Computed values

According to HSE06 hybrid DFT, Mg3GaN3 (C2/m) has a calculated bandgap of 2.72 eV.
According to r²SCAN+rVV10, the (111) Lu3RhO6 surface (P21/c) (remark: may be polar) has a surface energy σ of 2.04 J/m2.
According to r²SCAN+U, Cu4FeAl3O8 (P2/m) has a bulk modulus K of 178 GPa.
According to r2SCAN meta-GGA, MgInZrN3 (P4mm) has a crystal density of 5.12 g/cm³, an E_hull (compound itself excluded from the hull) of 296 meV atom⁻¹, an E_coh per atom of 4.84 eV atom⁻¹ and a total DOS at the Fermi energy of 0.07 per eV per atom.
At the r²SCAN+rVV10 level, boron bismuthide (R-3m) shows a V/N of 22.3 Å³ per atom.
At the r²SCAN+rVV10 level, K3InAs2 (Ibam) shows a V/N of 32.9 Å³ per atom.
According to HSE06 hybrid DFT, LaRhSe (P213) has a calculated minimum direct energy gap of 0.71 eV and a calculated electronic band gap E_g with SOC included of 0.56 eV.
At the r²SCAN+U level, Cu3GaO3 (Amm2) (spin-restricted) shows a formation energy from the elements of -0.96 eV atom⁻¹.
At the r2SCAN meta-GGA level, BaLaSn2N3 (R-3m) shows a V/N of 20.8 Å³ per atom.
According to r2SCAN meta-GGA, Pt2Au2IrO5 (P4/mbm) has a magnetic moment of 0.00 μB/atom.
According to r²SCAN+rVV10, Cu2MoTe5 (P-1) has a V/N of 25.8 Å³ per atom.
At the r2SCAN meta-GGA level, Li2Mn2GaTe5 (Cc) shows a G-modulus of 6 GPa and a Young's modulus E of 18 GPa.